Crystal; Case; Functional; Remark; Isotropic Ga-69 hyperfine coupling of the atom with the most spin (charge state +1) [MHz]
near-interface V_N–F defect in the Al2O3/Al0.25Ga0.75N(0001) stack; 1.5 Å deep in Al0.25Ga0.75N, interface 1, Ga-face (0001) Al0.25Ga0.75N/Al2O3; HSE06; "one site in one model; this method missed its lab check"; 2908.8